{"formula": "MoSb on amorphous SiO2", "xc": "r²SCAN with HSE06 band edges", "remark": "a learned potential made the glass; doubtful", "barrier height ΦBp [eV]": 4.79}
{"formula": "cubic AlP(110) with a tetragonal Zn3P2(100) overlayer", "xc": "r²SCAN+rVV10", "ideal work of separation [J/m^2]": 1.93, "minimum distance across the interface d_min [angstrom]": 2.31, "interfacial dipole [eV]": -0.0103}
{"formula": "rutile IrO2(110) on top of orthorhombic PtO2(110)", "xc": "r²SCAN+rVV10 with HSE06 band edges", "remark": "this method failed a lab check: a barrier's change between two metals on one substrate", "barrier height ΦBn [eV]": 0.675, "barrier height ΦBp [eV]": 1.44}
{"formula": "orthorhombic Ba5Sb4(100)/pyrite-type RuTe2(100) heterojunction", "xc": "r²SCAN+rVV10 with HSE06 band edges", "valence band lineup (film measured from the substrate) [eV]": 0.738, "conduction band lineup (film measured from the substrate) [eV]": 0.751}
{"formula": "fcc Ac(100) with a rock-salt PaAs(100) overlayer", "xc": "r²SCAN+rVV10", "ideal work of separation [J/m^2]": 1.46, "minimum distance across the interface d_min [angstrom]": 3.26, "work function of the film minus that of the substrate [eV]": 0.693}
{"formula": "tetragonal CuGaSe2(101) with a zinc-blende AlSb(110) overlayer", "xc": "r²SCAN+rVV10", "ideal work of separation [J/m^2]": 0.751, "minimum distance across the interface d_min [angstrom]": 2.42, "interfacial dipole [eV]": -0.119}
{"formula": "La3Ni2B2N3", "sg": "I4/mmm", "xc": "r²SCAN", "incompressibility [GPa]": 153}
{"formula": "Ba2HfO4", "sg": "I4/mmm", "xc": "r²SCAN", "high-frequency dielectric constant ε∞ (r2SCAN)": 4.07}
{"formula": "cubic TiN(100) on top of zircon-type NbBO4(110)", "xc": "r²SCAN+rVV10 with HSE06 band edges", "remark": "this method failed a lab check: a barrier's change between two metals on one substrate", "barrier height ΦBn [eV]": 0.423, "barrier height ΦBp [eV]": 3.88}
{"formula": "orthorhombic InSbS3(001) with a fcc Pt(111) overlayer", "xc": "r²SCAN+rVV10", "remark": "this method failed a lab check: work of separation", "ideal work of separation [J/m^2]": 1.46}
{"formula": "1L Sb2Te3 on a Cd(0001) electrode", "xc": "r²SCAN+rVV10", "work of separation without relaxation [J/m^2]": 0.489, "vertical distance between the monolayer and the surface [angstrom]": 3.19, "contact work function [eV]": 3.89, "shift of the vacuum level caused by the 2D overlayer [eV]": 0.270}
{"formula": "Fm-3m PbTe(110) on P21/m V2O5(001)", "xc": "r²SCAN+rVV10 with HSE06 band edges", "valence band lineup (film measured from the substrate) [eV]": 2.46, "conduction band lineup (film measured from the substrate) [eV]": 0.00831}